According to r2SCAN+rVV10, an NbOI2-type monolayer of NbOFCl (F above, Cl below) (in a form that is antipolar, with alternate rows of cells reversed, on the polar form's lattice) (remark: not checked against measurements) has an energy relative to the polar form of -2.5 meV per 8-atom cell.

At the GGA-PBEsol level, an NbOI2-type monolayer of NbOClBr (Cl above, Br below) (in a form with no polar shift, on the polar form's lattice) (remark: not checked against measurements) shows an energy relative to the polar form of 26.41 meV per 8-atom cell.